## molybdenum dinitride (space group P63/mmc), -2.4% [11-20] uniaxial strain
DFT-r2SCAN results
elastic strain energy: 8.556 meV per atom
applied uniaxial stress (σ > 0 for tension): -12.02 GPa

## Sn2PtPdS8 (space group P-1), (100)-plane biaxial strain: +3.6%
rev-vdW-DF2 results
elastic strain energy: 26.34 meV per atom
avg. in-plane stress (+ = tension): 5.340 GPa

## SrSi2-type barium disilicide, (111)-plane biaxial strain: +1%
MACE-MPA-0 (machine-learned potential) results
elastic strain energy: 1.696 meV per atom
avg. in-plane stress (+ = tension): 1.052 GPa

## GaTlSSe (space group C2/m), -1.5% [100] uniaxial strain
r2SCAN+rVV10 results
elastic strain energy: 0.779 meV per atom
applied uniaxial stress (σ > 0 for tension): -0.651 GPa